DFT results

low-density amorphous InGaZnO$_{4}$ (4.75 g/cm³), In atom (neighbours O at 2.03, 2.07, 2.11, 2.23 and 2.40 Å; nearest metal Ga at 3.02 Å), pristine, quenched model 1 / HSE06 ΔSCF on r²SCAN geometries (remark: not checked against measurements; a learned potential made the glass) / In 3d XPS binding energy shift vs. the mean over In atoms in the defect-free film -0.03 eV
alpha-quartz silicon(IV) oxide [#154], point defect P$_{\mathrm{O}}$, ground-state structure at each charge state q / DD-r²SCAN (remark: the supercell may bias an open shell's anisotropy; not checked against measurements) / formation energy sensitivity to equibiaxial tensile strain in the (001) plane for the defect with charge 0, ∂E$_{form}$/∂ε -115 meV/% / rate of change of the formation energy with uniaxial-stress tensile strain along [100], q = 0, lowest value over orientations -87 meV/% / dE_f/dε for uniaxial stress ∥ [100] (ε > 0 in tension, q = 0, max. over orientations) -29 meV/%
a free-standing (210) film of 5 cation layers cut from antipolar orthorhombic (Pbca) HfO2, indexed on a 10.0 × 5.2 × 5.0 Å cell, bare / LDA on r²SCAN+rVV10 geometries (remark: not checked against measurements) / surface energy σ (mean of both faces) 2.02 J m⁻² / ΔE$_{tot}$ w.r.t. the bulk P21/c phase 945.6 meV per cation / parent bulk phase energy with the monoclinic (P21/c) bulk set to zero 28.9 meV per cation / magnitude of the vacuum-level offset between the two faces 0.09 eV
bare ruthenium(0001), reaction RuO4 → RuO3* + O* at a full inhibitor layer of hexafluoroacetylacetone (enol) (bound by Hhfac → C5HO2F6* + ½ H2; 2.5 per nm²), 1.57 nm² supercell, gas pressure 10 Pa / transition-state theory on optB88-vdW//r²SCAN+rVV10 (remark: not checked against measurements; from a constrained structure, not a true saddle; its electronic state is in doubt; other bonds change too; the rate leaves out the wait in a deeper state, so may be far too fast; the top may be a constrained point on the way into the layer; with estimated vibrations) / log10 of the net rate per site in s⁻¹ at 150 °C, ignoring competing reactions -2.7 / log10 of the net rate per site in s⁻¹ at 250 °C, ignoring competing reactions -2.1 / log10 of the net rate per site in s⁻¹ at 350 °C, ignoring competing reactions -1.6